Relaxed structures from a DFT study of W on Si's site at the Si core of the Frank partial of vacancy type in SiC (P63mc)

They can include metastable forms and reference structures, such as a clean host or a free molecule. Learned potentials proposed many of the starting structures, and made any amorphous part.

The defect in the dipole's cell (C360Si359W, charge -2), relaxed in r2SCAN:
720
Lattice="15.9459 -19.0004 0.0069 16.0182 19.0004 0.1043 0 0 12.3107" pbc="T T T"
C 14.191 -6.49 0.044
Si 24.798 -8.017 0.068
C 19.475 -6.545 0.057
Si 15.978 -5.928 0.056
Si 21.231 -5.854 0.06
C 16.02 -4.059 0.084
C 21.237 -3.998 0.065
C 10.703 -3.711 0.06
Si 17.787 -3.435 0.082
Si 12.542 -3.337 0.089
C 17.853 -1.564 0.104
Si 16.119 -0.933 0.125
C 16.1 0.932 0.143
C 21.177 0.915 0.109
Si 19.484 1.547 0.123
C 8.986 2.869 0.113
C 14.283 3.413 0.14
C 19.476 3.419 0.114
Si 10.73 3.753 0.142
Si 21.252 3.949 0.109
Si 16.026 4.057 0.124
C 10.688 5.612 0.108
Si 7.121 5.755 0.063
C 21.278 5.824 0.099
C 16.007 5.932 0.105
Si 12.457 6.384 0.107
Si 17.772 6.565 0.097
C 7.131 7.661 0.062
C 12.467 8.263 0.091
C 17.768 8.46 0.084
Si 10.66 8.698 0.084
Si 15.992 9.079 0.085
C 10.662 10.578 0.069
C 12.679 -1.511 0.164
Si 10.972 -0.868 0.219
Si 14.373 1.552 0.175
C 11.033 0.921 0.276
Si 9.215 1.026 0.388
Si 6.356 0.228 1.226
C 7.996 -3.324 1.408
Si 4.459 -2.31 1.428
C 4.499 -0.359 1.356
C 16.801 -16.75 1.49
C 18.628 -14.197 1.526
C 13.255 -14.024 1.521
Si 15.046 -13.48 1.526
Si 20.413 -13.513 1.549
C 15.051 -11.564 1.547
C 9.73 -11.119 1.529
Si 13.288 -10.828 1.542
C 7.945 -8.401 1.508
Si 11.512 -8.154 1.542
C 6.164 -5.684 1.482
Si 7.968 -5.233 1.466
C 2.634 -2.905 1.46
W 24.042 -0.55 1.532
Si 0.807 0.325 1.454
C 6.353 2.287 1.481
Si 2.675 2.88 1.48
C 20.406 -11.584 1.573
Si 18.612 -10.991 1.562
C 18.599 -9.093 1.576
C 13.266 -8.934 1.555
C 23.924 -8.735 1.6
Si 16.83 -8.454 1.573
Si 22.119 -8.288 1.591
C 16.839 -6.566 1.593
C 22.115 -6.422 1.599
C 11.515 -6.27 1.555
Si 18.607 -5.931 1.599
Si 13.335 -5.834 1.584
Si 23.86 -5.661 1.6
C 18.637 -4.062 1.617
C 13.389 -3.984 1.623
C 23.823 -3.84 1.595
Si 15.175 -3.417 1.628
Si 20.393 -3.395 1.614
Si 9.813 -3.014 1.602
C 29.119 -2.924 1.6
Si 25.403 -2.772 1.59
C 20.475 -1.539 1.631
Si 18.717 -0.935 1.646
C 30.928 -0.301 1.587
Si 27.386 0.576 1.641
C 27.424 2.549 1.607
Si 29.225 3.048 1.608
Si 8.038 3.314 1.627
C 22.107 3.275 1.638
Si 23.884 3.72 1.62
C 8.032 5.225 1.614
C 23.936 5.594 1.621
C 13.368 5.847 1.649
C 18.638 5.927 1.638
Si 25.753 5.971 1.626
Si 9.778 6.108 1.639
Si 15.124 6.54 1.642
Si 20.421 6.485 1.632
C 9.798 7.992 1.624
Si 7.984 8.389 1.603
C 15.121 8.428 1.627
C 20.419 8.375 1.62
Si 23.995 8.702 1.62
Si 13.327 8.954 1.626
Si 18.658 9.067 1.62
C 13.316 10.854 1.611
C 18.643 10.969 1.608
Si 11.506 11.328 1.605
Si 22.203 11.402 1.606
Si 16.86 11.632 1.608
C 11.493 13.244 1.597
C 16.845 13.554 1.596
Si 13.216 14.105 1.598
Si 18.641 14.169 1.587
Si 14.98 16.76 1.585
C 15.262 -1.553 1.665
Si 13.539 -0.914 1.699
C 13.551 0.928 1.727
C 18.653 0.927 1.67
Si 22.12 1.376 1.669
Si 16.933 1.56 1.681
C 11.672 3.326 1.692
C 16.882 3.44 1.664
Si 13.404 3.995 1.677
Si 18.636 4.049 1.653
C 9.943 -1.18 1.788
Si 11.817 1.51 1.788
C 25.62 0.346 1.885
C 8.758 -0.07 2.038
C 7.281 -0.565 2.61
Si 7.179 -2.516 2.903
Si 3.574 0.305 2.931
C 14.074 -16.682 3.042
Si 15.893 -16.092 3.038
Si 8.846 -7.862 3.046
C 8.83 -5.959 3.022
Si 5.313 -4.956 3.014
C 5.347 -3.009 2.976
C 1.737 -0.324 2.98
C 3.597 2.239 3.01
Si 5.41 2.911 3.03
C 15.929 -14.166 3.061
Si 17.723 -13.551 3.069
Si 12.389 -13.303 3.064
C 17.724 -11.633 3.095
C 12.389 -11.387 3.079
Si 15.948 -10.966 3.09
Si 21.268 -10.876 3.119
Si 10.637 -10.583 3.069
C 15.937 -9.072 3.106
C 21.253 -8.989 3.124
C 10.6 -8.687 3.074
Si 14.177 -8.367 3.1
Si 19.474 -8.426 3.12
Si 24.797 -8.013 3.136
C 14.191 -6.489 3.121
C 19.477 -6.542 3.136
C 24.797 -6.143 3.132
Si 15.978 -5.928 3.134
Si 21.234 -5.847 3.139
Si 10.657 -5.577 3.094
Si 26.506 -5.2 3.128
C 10.703 -3.711 3.137
Si 22.983 -3.265 3.137
C 26.467 -3.265 3.116
Si 28.166 -2.309 3.138
C 5.39 4.875 3.08
Si 7.121 5.755 3.14
C 7.13 7.662 3.139
C 10.661 10.58 3.142
C 21.306 10.834 3.146
C 15.975 10.983 3.149
Si 14.174 11.563 3.147
Si 19.541 11.577 3.144
C 14.151 13.501 3.137
C 19.53 13.5 3.128
Si 15.931 14.189 3.133
C 15.914 16.118 3.122
Si 17.734 16.75 3.104
C 16.02 -4.059 3.162
C 21.243 -3.988 3.154
Si 17.787 -3.435 3.161
Si 12.542 -3.337 3.166
C 17.853 -1.565 3.185
C 12.679 -1.511 3.241
C 23.086 -1.387 3.246
Si 16.119 -0.934 3.203
Si 21.311 -0.899 3.207
C 28.179 -0.255 3.174
Si 30.018 0.358 3.151
C 16.099 0.931 3.225
C 21.212 0.922 3.231
Si 19.51 1.545 3.209
C 8.985 2.869 3.191
C 24.724 3.048 3.158
Si 26.561 3.303 3.154
C 14.283 3.413 3.219
C 19.483 3.418 3.189
Si 10.729 3.753 3.22
Si 21.263 3.936 3.177
Si 16.026 4.057 3.203
C 26.612 5.235 3.164
C 10.688 5.612 3.185
C 21.282 5.816 3.164
C 16.006 5.933 3.183
Si 23.082 6.293 3.158
Si 12.456 6.385 3.185
Si 17.772 6.565 3.175
C 23.079 8.18 3.157
C 12.466 8.264 3.168
C 17.767 8.46 3.161
Si 10.659 8.699 3.16
Si 21.325 8.937 3.156
Si 15.992 9.08 3.163
Si 10.972 -0.868 3.296
Si 24.525 1.207 3.318
Si 14.373 1.552 3.255
C 11.033 0.921 3.353
Si 9.215 1.026 3.465
Si 6.356 0.228 4.303
C 4.499 -0.359 4.435
Si 7.968 -5.233 4.543
C 7.996 -3.324 4.486
C 2.634 -2.905 4.538
Si 4.459 -2.31 4.506
Si 0.813 0.324 4.537
C 16.802 -16.75 4.57
C 18.628 -14.197 4.604
C 13.248 -14.035 4.599
Si 15.041 -13.486 4.603
Si 20.413 -13.513 4.627
C 15.049 -11.567 4.624
C 20.407 -11.584 4.65
C 9.735 -11.108 4.607
Si 18.612 -10.991 4.639
Si 13.29 -10.824 4.62
C 13.266 -8.931 4.633
C 7.945 -8.399 4.584
Si 11.512 -8.154 4.619
C 11.515 -6.27 4.633
C 6.164 -5.683 4.559
C 6.353 2.287 4.559
Si 2.675 2.88 4.559
C 18.599 -9.093 4.654
C 23.926 -8.736 4.674
Si 16.83 -8.454 4.651
Si 22.119 -8.293 4.667
C 16.838 -6.567 4.671
C 22.115 -6.43 4.675
Si 18.606 -5.933 4.677
Si 13.334 -5.834 4.662
Si 23.863 -5.687 4.672
C 18.633 -4.066 4.698
C 13.389 -3.984 4.701
C 23.838 -3.875 4.674
Si 15.174 -3.417 4.706
Si 20.385 -3.398 4.696
Si 9.813 -3.014 4.68
Si 25.484 -2.938 4.675
C 29.12 -2.928 4.676
C 15.26 -1.554 4.743
C 20.442 -1.549 4.731
Si 24.205 -1.067 4.723
Si 18.703 -0.935 4.732
C 30.942 -0.304 4.675
Si 27.232 0.524 4.706
C 18.658 0.927 4.747
Si 22.2 1.466 4.747
C 27.394 2.52 4.692
Si 29.205 3.026 4.689
Si 8.037 3.313 4.705
C 22.106 3.337 4.72
C 16.886 3.44 4.741
Si 23.893 3.766 4.703
Si 18.642 4.046 4.729
C 8.032 5.224 4.691
C 23.943 5.626 4.698
C 13.368 5.847 4.726
C 18.64 5.926 4.714
Si 25.761 5.987 4.704
Si 9.778 6.108 4.716
Si 15.124 6.54 4.72
Si 20.424 6.481 4.704
C 9.799 7.991 4.701
Si 7.984 8.388 4.679
C 15.121 8.428 4.704
C 20.421 8.374 4.695
Si 23.996 8.704 4.696
Si 13.327 8.953 4.704
Si 18.659 9.067 4.697
C 13.316 10.853 4.688
C 18.644 10.969 4.685
Si 11.506 11.326 4.676
Si 22.203 11.403 4.683
Si 16.86 11.631 4.685
C 11.489 13.243 4.662
C 16.845 13.554 4.673
Si 13.216 14.102 4.673
Si 18.641 14.169 4.664
Si 14.983 16.757 4.663
Si 13.538 -0.914 4.776
C 25.346 0.435 4.794
C 13.551 0.928 4.806
Si 16.938 1.561 4.759
C 11.671 3.326 4.769
Si 13.404 3.995 4.754
C 9.942 -1.18 4.865
Si 11.817 1.51 4.866
C 8.757 -0.07 5.116
C 7.281 -0.565 5.688
Si 7.179 -2.516 5.98
Si 3.575 0.304 6.011
C 14.063 -16.691 6.12
Si 15.886 -16.098 6.115
C 15.925 -14.17 6.138
Si 17.72 -13.554 6.147
Si 12.391 -13.299 6.141
Si 10.64 -10.578 6.147
Si 8.846 -7.861 6.123
C 8.829 -5.958 6.1
Si 5.313 -4.955 6.092
C 5.347 -3.009 6.054
C 1.738 -0.326 6.061
C 3.597 2.238 6.088
Si 5.409 2.91 6.108
C 17.723 -11.634 6.172
C 12.392 -11.383 6.156
Si 15.946 -10.968 6.168
Si 21.268 -10.878 6.196
C 15.936 -9.073 6.184
C 21.253 -8.993 6.201
C 10.601 -8.683 6.153
Si 14.177 -8.367 6.178
Si 19.474 -8.429 6.198
Si 24.799 -8.026 6.215
C 14.19 -6.49 6.199
C 19.477 -6.545 6.214
C 24.8 -6.16 6.211
Si 15.977 -5.929 6.212
Si 21.235 -5.858 6.216
Si 10.657 -5.577 6.171
Si 26.519 -5.24 6.215
C 16.018 -4.06 6.24
C 21.245 -3.999 6.229
C 10.702 -3.712 6.215
Si 17.783 -3.436 6.239
Si 12.541 -3.337 6.244
Si 22.987 -3.307 6.219
C 26.495 -3.317 6.215
Si 28.17 -2.323 6.217
C 23.136 -1.426 6.241
C 28.122 -0.273 6.227
Si 29.989 0.351 6.214
C 24.727 3.097 6.239
Si 26.555 3.315 6.233
C 5.39 4.875 6.158
C 26.617 5.249 6.241
Si 7.122 5.754 6.218
C 21.281 5.831 6.246
Si 23.081 6.308 6.236
C 7.131 7.661 6.216
C 23.079 8.19 6.235
C 12.468 8.261 6.246
C 17.768 8.46 6.238
Si 10.661 8.696 6.237
Si 21.324 8.94 6.232
Si 15.993 9.079 6.24
C 10.665 10.576 6.219
C 21.305 10.836 6.223
C 15.975 10.982 6.227
Si 14.174 11.56 6.225
Si 19.54 11.578 6.222
C 14.149 13.498 6.214
C 19.53 13.501 6.206
Si 15.93 14.188 6.211
C 15.913 16.115 6.201
Si 17.734 16.749 6.182
C 17.843 -1.566 6.267
C 12.677 -1.511 6.318
Si 16.113 -0.934 6.283
Si 21.338 -0.907 6.254
C 16.101 0.931 6.302
C 21.252 0.912 6.286
Si 24.478 1.25 6.256
Si 19.532 1.538 6.278
Si 14.374 1.552 6.332
C 8.985 2.869 6.268
C 14.284 3.414 6.296
C 19.49 3.415 6.266
Si 10.729 3.753 6.297
Si 21.262 3.956 6.256
Si 16.027 4.057 6.278
C 10.688 5.612 6.262
C 16.007 5.932 6.259
Si 12.457 6.383 6.262
Si 17.773 6.565 6.251
Si 10.971 -0.868 6.373
C 11.031 0.921 6.431
Si 9.214 1.026 6.543
Si 6.357 0.227 7.381
C 4.5 -0.36 7.513
C 16.797 -16.753 7.647
C 6.164 -5.683 7.637
Si 7.968 -5.233 7.622
C 7.996 -3.324 7.564
C 2.634 -2.906 7.616
Si 4.459 -2.31 7.584
Si 0.802 0.322 7.612
C 6.353 2.287 7.637
Si 2.672 2.878 7.637
C 18.626 -14.199 7.682
C 13.246 -14.037 7.677
Si 15.039 -13.488 7.682
Si 20.412 -13.514 7.704
C 15.048 -11.569 7.703
C 20.406 -11.585 7.728
C 9.736 -11.104 7.684
Si 18.611 -10.993 7.717
Si 13.29 -10.825 7.699
C 18.598 -9.095 7.731
C 13.266 -8.932 7.712
Si 16.829 -8.455 7.729
C 7.945 -8.397 7.663
Si 22.12 -8.299 7.745
Si 11.512 -8.153 7.698
C 16.839 -6.568 7.748
C 11.514 -6.27 7.711
Si 13.334 -5.834 7.74
Si 24.216 -1.077 7.746
C 30.919 -0.307 7.747
C 25.336 0.438 7.746
C 11.497 13.225 7.749
Si 18.64 14.169 7.742
Si 14.979 16.755 7.741
C 23.926 -8.742 7.753
C 22.116 -6.436 7.753
Si 18.606 -5.934 7.754
Si 23.867 -5.705 7.753
C 18.634 -4.065 7.773
C 13.387 -3.985 7.778
C 23.844 -3.895 7.753
Si 15.171 -3.418 7.783
Si 20.388 -3.4 7.769
Si 9.813 -3.014 7.758
Si 25.488 -2.956 7.754
C 29.12 -2.933 7.757
C 15.253 -1.554 7.819
C 20.465 -1.546 7.786
Si 18.714 -0.936 7.799
Si 27.217 0.519 7.756
C 18.671 0.926 7.818
Si 22.232 1.471 7.828
Si 16.944 1.561 7.832
C 27.387 2.52 7.768
Si 29.198 3.023 7.766
Si 8.037 3.313 7.783
C 11.671 3.326 7.846
C 22.105 3.341 7.796
C 16.886 3.44 7.817
Si 23.89 3.784 7.771
Si 13.404 3.995 7.831
Si 18.641 4.046 7.802
C 8.032 5.224 7.769
C 23.94 5.64 7.776
C 13.369 5.846 7.804
C 18.64 5.927 7.79
Si 25.761 5.992 7.779
Si 9.779 6.107 7.794
Si 15.126 6.539 7.797
Si 20.42 6.493 7.781
C 9.801 7.99 7.779
Si 7.985 8.384 7.757
C 15.123 8.426 7.782
C 20.419 8.381 7.773
Si 23.996 8.708 7.775
Si 13.33 8.95 7.781
Si 18.658 9.069 7.774
C 13.32 10.848 7.766
C 18.643 10.971 7.763
Si 11.51 11.313 7.759
Si 22.202 11.403 7.761
Si 16.859 11.631 7.763
C 16.844 13.553 7.752
Si 13.218 14.096 7.753
C 9.942 -1.18 7.943
Si 13.534 -0.914 7.854
C 13.548 0.928 7.882
Si 11.815 1.511 7.943
C 8.757 -0.071 8.194
C 7.281 -0.565 8.765
C 5.347 -3.009 9.132
Si 7.179 -2.517 9.058
C 1.735 -0.326 9.135
Si 3.573 0.304 9.087
C 14.057 -16.693 9.196
Si 15.882 -16.099 9.192
C 15.923 -14.172 9.217
Si 17.719 -13.555 9.225
Si 12.387 -13.303 9.218
C 12.389 -11.387 9.234
Si 15.945 -10.969 9.246
Si 10.638 -10.58 9.226
C 10.6 -8.684 9.232
Si 8.846 -7.861 9.203
C 8.829 -5.958 9.179
Si 10.657 -5.577 9.25
Si 5.313 -4.956 9.17
Si 24.487 1.242 9.199
C 3.596 2.238 9.165
Si 5.409 2.91 9.185
C 5.389 4.874 9.236
C 17.722 -11.635 9.25
Si 21.268 -10.879 9.275
C 15.935 -9.074 9.262
C 21.253 -8.994 9.28
Si 14.177 -8.368 9.257
Si 19.474 -8.431 9.275
Si 24.801 -8.032 9.295
C 14.19 -6.49 9.277
C 19.477 -6.546 9.291
C 24.803 -6.169 9.291
Si 15.976 -5.929 9.289
Si 21.234 -5.861 9.293
Si 26.52 -5.249 9.296
C 16.017 -4.061 9.316
C 21.244 -4.002 9.303
C 10.702 -3.712 9.293
Si 17.782 -3.436 9.314
Si 12.541 -3.337 9.322
Si 22.987 -3.316 9.288
C 26.496 -3.327 9.29
Si 28.164 -2.326 9.296
C 17.841 -1.566 9.331
C 23.132 -1.432 9.254
Si 21.337 -0.911 9.32
C 28.094 -0.274 9.301
Si 29.975 0.351 9.289
C 8.985 2.869 9.346
C 24.713 3.086 9.308
Si 26.548 3.311 9.308
C 19.483 3.418 9.341
Si 21.249 3.971 9.325
C 26.611 5.242 9.317
C 10.688 5.612 9.34
Si 7.122 5.754 9.296
C 21.276 5.84 9.32
C 16.007 5.932 9.337
Si 23.078 6.313 9.313
Si 12.458 6.383 9.34
Si 17.773 6.566 9.328
C 7.131 7.66 9.295
C 23.079 8.193 9.314
C 12.47 8.26 9.324
C 17.769 8.46 9.316
Si 10.663 8.694 9.317
Si 21.323 8.94 9.312
Si 15.993 9.079 9.318
C 10.666 10.573 9.301
C 21.304 10.836 9.302
C 15.975 10.982 9.305
Si 14.174 11.56 9.304
Si 19.54 11.578 9.3
C 14.148 13.498 9.295
C 19.53 13.501 9.284
Si 15.93 14.188 9.29
C 15.912 16.115 9.279
Si 17.733 16.748 9.26
C 12.678 -1.511 9.397
Si 16.112 -0.933 9.354
C 16.098 0.931 9.372
C 21.249 0.914 9.354
Si 19.523 1.542 9.354
Si 14.372 1.553 9.406
C 14.284 3.414 9.373
Si 10.729 3.753 9.375
Si 16.027 4.057 9.355
Si 10.971 -0.868 9.452
C 11.032 0.921 9.509
Si 9.215 1.026 9.621
Si 6.356 0.228 10.459
C 7.996 -3.324 10.642
C 4.499 -0.359 10.589
C 16.799 -16.752 10.722
C 7.945 -8.4 10.742
C 6.164 -5.683 10.715
Si 7.968 -5.233 10.7
C 2.634 -2.906 10.694
Si 4.459 -2.31 10.661
Si 0.805 0.323 10.686
C 6.353 2.287 10.714
Si 2.674 2.879 10.713
C 18.627 -14.198 10.759
C 13.241 -14.041 10.754
Si 15.037 -13.49 10.76
Si 20.413 -13.514 10.782
C 15.046 -11.57 10.781
C 20.406 -11.585 10.806
C 9.733 -11.111 10.762
Si 18.612 -10.992 10.794
Si 13.287 -10.828 10.777
C 18.598 -9.095 10.809
C 13.265 -8.934 10.79
C 23.926 -8.738 10.835
Si 16.829 -8.455 10.805
Si 22.119 -8.298 10.823
Si 11.512 -8.155 10.776
C 16.838 -6.568 10.825
C 22.114 -6.436 10.831
C 11.515 -6.27 10.789
Si 18.605 -5.934 10.831
Si 13.334 -5.834 10.818
Si 23.866 -5.706 10.83
C 18.63 -4.067 10.847
C 23.842 -3.901 10.825
Si 20.381 -3.403 10.842
Si 9.813 -3.014 10.836
Si 25.487 -2.967 10.827
C 29.116 -2.927 10.837
C 20.437 -1.551 10.839
Si 24.197 -1.117 10.764
C 30.924 -0.305 10.817
C 25.284 0.425 10.767
Si 27.193 0.524 10.835
C 27.378 2.509 10.842
Si 29.195 3.019 10.843
Si 23.872 3.777 10.84
C 8.032 5.224 10.847
C 23.935 5.631 10.85
Si 7.985 8.386 10.837
C 13.317 10.852 10.845
C 18.643 10.969 10.841
Si 11.506 11.322 10.843
Si 22.203 11.402 10.84
Si 16.86 11.631 10.841
C 11.489 13.238 10.839
C 16.844 13.553 10.829
Si 13.214 14.101 10.834
Si 18.64 14.169 10.82
Si 14.978 16.756 10.819
C 13.388 -3.984 10.856
Si 15.174 -3.417 10.861
C 15.261 -1.553 10.897
Si 13.538 -0.914 10.932
Si 18.699 -0.934 10.866
C 18.651 0.929 10.887
Si 22.115 1.503 10.913
Si 16.932 1.562 10.905
Si 8.037 3.313 10.861
C 11.672 3.326 10.924
C 16.883 3.441 10.895
C 22.076 3.364 10.866
Si 13.404 3.995 10.909
Si 18.638 4.048 10.882
C 13.369 5.847 10.882
C 18.639 5.927 10.869
Si 25.756 5.983 10.858
Si 9.779 6.107 10.872
Si 15.125 6.54 10.875
Si 20.422 6.486 10.864
C 9.8 7.99 10.857
C 15.122 8.427 10.86
C 20.42 8.376 10.854
Si 23.995 8.704 10.855
Si 13.328 8.952 10.859
Si 18.659 9.067 10.853
C 9.942 -1.18 11.021
C 13.551 0.929 10.959
Si 11.817 1.51 11.021
C 8.758 -0.07 11.272
C 7.281 -0.565 11.843
Si 7.179 -2.516 12.136
Si 24.236 1.264 12.078
Si 5.313 -4.956 12.247
C 5.347 -3.009 12.209
C 23.069 -1.45 12.212
C 1.735 -0.325 12.211
Si 3.574 0.305 12.164
C 3.597 2.238 12.242
C 14.069 -16.685 12.271
Si 15.89 -16.095 12.267
C 15.927 -14.168 12.293
Si 17.722 -13.552 12.302
Si 12.38 -13.311 12.297
C 17.723 -11.633 12.327
C 12.384 -11.392 12.312
Si 15.947 -10.967 12.323
Si 10.635 -10.584 12.304
C 15.936 -9.072 12.339
C 10.599 -8.687 12.309
Si 14.177 -8.368 12.334
Si 8.846 -7.862 12.28
C 8.83 -5.959 12.256
Si 10.657 -5.577 12.327
Si 5.409 2.91 12.263
C 5.39 4.875 12.313
Si 17.733 16.749 12.337
Si 21.268 -10.877 12.353
C 21.253 -8.991 12.359
Si 19.474 -8.429 12.353
C 24.797 -6.149 12.378
Si 26.507 -5.21 12.387
Si 22.979 -3.297 12.355
C 26.47 -3.278 12.387
Si 28.157 -2.315 12.378
Si 21.304 -0.908 12.365
C 28.124 -0.253 12.371
Si 29.997 0.358 12.358
C 24.691 3.041 12.372
Si 26.539 3.283 12.382
C 26.601 5.22 12.395
Si 23.079 6.295 12.398
C 23.079 8.181 12.393
Si 21.325 8.937 12.391
C 21.305 10.834 12.38
C 15.975 10.983 12.383
Si 14.174 11.562 12.382
Si 19.54 11.577 12.378
C 14.15 13.501 12.372
C 19.53 13.5 12.361
Si 15.93 14.189 12.367
C 15.913 16.117 12.355
